Si3Ge7 in I-4m2, +0.8% uniaxial strain along [100] by PBEsol -> calculated band gap 0.19 eV
In4SeS in No. 166 by HSE06 -> average DOS within approximately ±0.4 eV of the Fermi level 0.290 states/eV per atom
Rh5Pd in P-3m1 by r²SCAN -> mean atomic volume 14.0 Å³ per atom
Pt4MgGa5 in Cm, +2% uniaxial strain along [001], other dimensions held by r²SCAN -> average DOS within approximately ±0.2 eV of the Fermi level 0.250 states/eV per atom, ΔE vs. the undeformed cell 4.142 meV/atom, uniaxial tensile stress (negative in compression) 3.896 GPa
ZrMoSi in No. 62 by optPBE-vdW (remark: doubtful: it includes the strain energy of another functional's geometry) -> formation energy per atom -0.67 eV per atom
Ag2C2N2TeSe in No. 156 by PBEsol -> formation energy per atom 0.41 eV per atom
Ag2MnGeSe4 in I-42m by HSE06 -> net magnetization 0.62 μB/atom
zinc germanium nitride in No. 160 by r²SCAN -> calculated band gap 0.00 eV; vs experiment: ZnGeN2 (orthorhombic, Pna21): band gap = 3.3 eV
PtSn2V2S10 in P-3m1 by r2SCAN+D3(BJ) -> calculated band gap 0.00 eV
AuBiO2 in No. 11 by rev-vdW-DF2 -> density 10.35 g/cc, average nearest-neighbor distance 2.080 Å, a 6.469 Å, b-axis lattice constant 3.648 Å, unit-cell edge length c 6.637 Å, conventional unit cell angle β 116.3 °
In5GaP6 in No. 156, (0001)-plane biaxial strain: +2%, cell clamped out of plane by GFN1-xTB (tight binding) -> ΔE vs. the undeformed cell 9.532 meV/atom, direction-averaged in-plane stress σip (positive for tension) 2.833 GPa
VW3Se8 in No. 25, (010) plane strained biaxially by -1% by r2SCAN+D3(BJ) -> mean atomic volume 20.0 Å³ per atom